{"compound": "hydroxylated α-Al2O3(0001), with 15.3 bridging OH per nm²", "system": "reaction O-H* + O-MoCl4* → (O)2MoCl3* + HCl (later ligand exchange; following O-H* + MoCl5 → O-MoCl4* + HCl; the grafted Mo is bonded to one O of the surface), 1.37 nm² cell", "method": "rev-vdW-DF2//r²SCAN+rVV10", "remark": "r2SCAN+rVV10 missed its lab check on barriers; other bonds change too", "reverse barrier from the adsorbed products [eV]": 1.10}
{"compound": "pseudomorphic Ir film on Au(110)", "method": "RPBE", "remark": "the same calculation in r2SCAN+rVV10 missed its lab check on wetting; includes a change of the substrate itself; a form with a torn or sheared substrate is lower", "layer 1 addition energy per atom, relative to the equilibrium bulk metal (negative: wets) [eV]": 1.91, "change in surface energy on adding the first monolayer, relative to the bulk metal [J/m^2]": 2.45, "E_b per atom at 1 ML vs. free atoms (positive = bound) [eV]": 4.62, "ΔE_bury per atom (first ML beneath one substrate layer) [eV]": -0.35}
{"compound": "Ag single atom on defective free-standing 1H-WSe2 monolayer with a four-atom vacancy (1 W + 3 neighbouring Se) cut from the upper side", "method": "rev-vdW-DF2 on r²SCAN+rVV10 geometries", "remark": "not checked against measurements; leaving the opening costs more", "top-to-bottom penetration barrier (E_b) from the as-landed adsorbed state [eV]": 0.25, "energy barrier for penetration through the sheet from below, measured from the landing site [eV]": 0.16}
{"compound": "hydrogen on oxygen's site in a stack of monoclinic HfO2(010) sandwiched between TiN(001) electrodes", "system": "1.8 Å from the electrode's outer plane at interface 1, at a site bonded to 3 Hf + 1 Ti, 9.4×10¹³ per cm²", "method": "r²SCAN", "remark": "one site in one model; only its sign was checked against measurements", "electron injection barrier shift (positive = EWF increase) [eV]": -0.24}
{"compound": "surface reaction PF3* → PF2* + F* on the Si-terminated MnP-type RhSi(011) surface (axes b < a < c)", "method": "optB88-vdW//rev-vdW-DF2", "remark": "the same calculation in rev-vdW-DF2 missed its lab check", "E_TS − E_IS, with the adsorbed reactant as initial state [eV]": 0.49, "apparent activation energy relative to the gas-phase reactant [eV]": -0.69}
{"compound": "180° wall with an (010) wall plane in the polar o-phase (Pca2_1) of ZrO2", "system": "with the tetragonal pattern reversed and the polar layers in register, which is locally Pbca", "method": "r²SCAN+rVV10", "remark": "not checked against measurements", "domain wall formation energy (DWE) [mJ/m²]": -22.6, "E_b for moving the whole wall by one step via oxygen crossing the cation plane [mJ/m²]": 184.1, "polarization change across the domain wall, with oxygen crossing the cation plane [μC cm⁻²]": 132.8, "excess length normal to the domain wall [pm]": -4}
{"compound": "single Co adatom on free-standing pristine monolayer h-BN under 2% biaxial tensile strain", "method": "rev-vdW-DF2 on r²SCAN+rVV10 geometries", "remark": "not checked against measurements; assumes that the spin changes freely", "permeation barrier across the sheet, referenced to the landing site [eV]": 4.55}
{"compound": "amorphous SiO2", "system": "one Ar atom, at one cell's bottleneck, in a ring of 9 Si and 9 O atoms, centred 2.57 Å from the nearest atom of the undisturbed glass, closest contact Ar to O 2.78 Å, at the transition state", "method": "r²SCAN+rVV10", "remark": "a learned potential made the glass", "Bader charge on Ar [e]": 0.00, "Δr_max of the host atoms [Å]": 0.28, "glass deformation energy E_def [eV]": 0.11}
{"compound": "triclinic ordered Hf0.5Zr0.5O2", "space_group": "P-1", "system": "interstitial tantalum, an ordered alloy", "method": "HSE", "remark": "a lower state may be missing; this method missed its lab check on levels", "PL band width W(300 K) for hole capture by the +3 state [eV]": 0.59}
{"compound": "amorphous indium gallium zinc oxide with an atomic ratio of In:Ga:Zn = 2:1:1", "system": "Zn atom (bonded to 5 O; to 4 O without the defect; 3.57 Å from the defect) at an O vacancy (charge 0; the missing O was bonded to 2 In and 2 Zn; nearest metals Zn at 1.6 Å, In at 1.9 Å, In at 2.2 Å, Zn at 2.4 Å and In at 3.5 Å)", "method": "HSE06 on r²SCAN geometries", "remark": "such values missed their lab check; a learned potential made the glass", "nuclear quadrupole coupling constant C_Q of ⁶⁷Zn [MHz]": 14.0}
{"compound": "amorphous indium gallium zinc oxide with an atomic ratio of In:Ga:Zn = 1:3:2", "system": "O atom (bonded to 2 Ga and 1 Zn; 2.75 Å from the defect) at an O vacancy holding one H (charge -1; as H on metal; the missing O was bonded to 1 In, 1 Ga and 2 Zn; nearest metals Ga at 1.5 Å, Zn at 1.9 Å, Zn at 2.6 Å, In at 2.7 Å and Ga at 3.6 Å)", "method": "r²SCAN", "remark": "not checked against measurements; a learned potential made the glass; it may ionize in a larger cell; metals trap two of the electrons, and in HSE06 such forms are almost never as stable as charge +1; without the cell's charged background, about 0.2 eV higher per unit of positive charge; with the core hole its sign may differ", "initial-state ΔBE(O 1s) vs. the O mean in the defect-free film [eV]": 0.19, "initial-state contribution to the O 1s binding energy shift, referenced to the same atom with no defect present [eV]": -0.23}
{"compound": "Si(111) with an on-top H monolayer (one per top Si) in which F replaces H at an areal density of 2.6 nm⁻²", "system": "recoil ejection of SiF from the surface, kick along the outward normal to the group SiF as a whole, which has 3 Si-Si bonds to the surface and whose Si lies 1.62 Å below the highest atom, 1.15 nm² cell at 0 K", "method": "r²SCAN", "mean length of its Si-Si bonds to the surface (before the kick) [Å]": 2.35, "Si-F bond length within the group (before the kick) [Å]": 1.62, "sum of Bader charges over the group's atoms prior to recoil [e]": -0.18}